[LAK on r2SCAN geometries] a-InGaZnO4 (cooling rate 270 K/ps), O atom (bonded to 1 In, 2 Ga and 1 Zn; to 1 In and 2 Ga without the defect; 3.36 Å from the defect) at an O vacancy holding two H (charge +2; as one H on metal and a hydroxyl; the missing O was bonded to 2 In, 1 Ga and 1 Zn; nearest metals Ga at 1.7 Å, Zn at 2.2 Å, In at 2.3 Å, In at 2.3 Å and In at 3.7 Å) (remark: such values missed their lab check; a learned potential made the glass): oxygen-17 quadrupolar coupling C_Q = -3.37 MHz